First-principles data

compound; symmetry; case; functional; remark; result
MgZn2S3; P31m, #157; neutral S-site vacancy (V_S) (next to 1 Mg and 3 Zn), 36-atom cell; DFT (r2SCAN); -; "mean outward shift of the defect site's first shell of neighbours -0.193 Å; largest shift of a host atom 0.602 Å"
LaFe2Si; -; (11-20) surface slab, about 8 Å thick (on the ordered crystal's own axes), with Mn for the outermost Fe; DFT (PBEsol); -; "density of states within about 0.2 eV of the Fermi level 0.882 states/eV per atom; spin polarisation near the Fermi level -9.67 %; largest spin moment on one atom 2.425 μB"
AgHg2AlSe4; I-42m; -; DFT-LDA; doubtful: it includes the strain energy of another functional's geometry; energy of formation -0.4 eV/atom
LuSc3C3; Cc, #9; -; DFT (PBEsol); doubtful: the gap is so narrow that the bands may be inverted; hole mass (harmonic mean over directions) 0.093 m_e
Ba4CaInAl5; P-6m2; neutral In-on-Ca antisite, 44-atom cell; hybrid DFT (HSE06); -; density of states within about 0.4 eV of the Fermi level 0.437 states/eV per atom
CaMg2Cu4; I4/mcm, #140; -; SevenNet-0 (machine-learned potential); without LO-TO splitting; top optical phonon 275 cm-1
V2Ni10AsP; I4/mmm, #139; -; DFT (r2SCAN); -; energy of formation -0.2 eV/atom
ScPt2Si; Cmcm, #63; -; vdW-DF-cx; -; density of states within about 0.2 eV of the Fermi level 0.289 states/eV per atom
YbRu2Ge2; I4/mmm, #139; Ag on the Ru site (Ag_Ru), 1 in 10; DFT-LDA; -; density of states within about 0.4 eV of the Fermi level 0.534 states/eV per atom
PtAuGa2; Pmc21, #26; -; r2SCAN+SOC; doubtful: it includes the strain energy of another functional's geometry; energy of formation -0.5 eV/atom
NaMgCuF6; P312, #149; neutral F-site vacancy (V_F), 27-atom cell; hybrid DFT (HSE06); -; "calculated gap between filled and empty levels 2.078 eV; net spin moment of the cell 5 μB; largest spin moment on one atom 1.296 μB"
V2FePt3(010); Cmmm, #65; 22.6 Å film; DFT (r2SCAN); "not the ground state; doubtful"; "density of states within about 0.2 eV of the Fermi level 0.790 states/eV per atom; spin polarisation near the Fermi level 13.41 %; largest spin moment on one atom 3.159 μB"
HfTi4C2N3; R3m, #160; -; r2SCAN+SOC; -; density of states within about 0.4 eV of the Fermi level 0.328 states/eV per atom
ZrTiO4; I41md; neutral Zr vacancy, 36-atom cell; DFT (PBEsol); doubtful: the moment doesn't fit the electron count, so bands are partly filled on this k-mesh; "net spin moment of the cell 3.777 μB; largest spin moment on one atom 0.605 μB"
HfZrTiN3; P-6m2, #187; O on the N site (O_N) (next to 3 Hf, 2 N and 3 Ti), 1 in 24; DFT (PBEsol); -; density of states within about 0.4 eV of the Fermi level 0.294 states/eV per atom
Hf3ZrS5Te3; Pm; neutral Te vacancy (next to 1 Hf and 2 Zr), 24-atom cell; r2SCAN+D3(BJ); -; "mean outward shift of the defect site's first shell of neighbours 0.029 Å; largest shift of a host atom 0.107 Å"
Mg2MnI6; P-31m; sheet, 1 layer; DFT (r2SCAN); -; ionization energy 6.3 eV
1T-NbSe2; P-3m1; Sc substituting for Nb, 25% Sc; rVV10; -; density of states within about 0.4 eV of the Fermi level 0.490 states/eV per atom
Ac2SiBr2; P-3m1, #164; -; HISS; -; calculated band gap 1.0 eV
NaInGe; F-43m, #216; Cd on the Na site (Cd_Na), 1 in 8; r2SCAN+SOC; -; density of states within about 0.4 eV of the Fermi level 0.137 states/eV per atom
D03 Fe3Ga; Fm-3m, #225; Mg on the Fe site (Mg_Fe) (next to 8 Fe), 1 in 24; DFT (r2SCAN); -; "density of states within about 0.4 eV of the Fermi level 0.759 states/eV per atom; spin polarisation near the Fermi level -56.32 %; net spin moment of the cell 58.86 μB; largest spin moment on one atom 2.755 μB"
HP3-SiS2; -; In on the Si site (In_Si), 1 in 16; DFT (r2SCAN); -; substitution energy 1.9 eV
Cd2Zn4STe5; P1, #1; Al on the Zn site (Al_Zn) (site 2 of 4), 1 in 8; DFT (PBEsol); doubtful; substitution energy 1.0 eV
LiTaIrAl; F-43m; neutral Ta vacancy, 32-atom cell; DFT (PBEsol); -; "calculated widest gap near the Fermi level 0.352 eV; calculated gap between filled and empty levels 0.000 eV"